Crystal & Case & Method & Remark & Activation barrier from the adsorbed reactant [eV] & Reverse activation barrier from the separately adsorbed products [eV] & Energy of the transition state less that on the clean surface, both relative to the gas [eV] \\
\hline
the reaction CH3CH2I* → C2H5* + I* on Ru(0001) precovered with 2.9 CH2CHCH2 per nm² & 1.02 nm² cell & optB88-vdW//rev-vdW-DF2 & the same calculation in rev-vdW-DF2 missed its lab check on clean surfaces' barriers; the program warned about an electronic state & 0.23 & 1.73 & 0.33 \\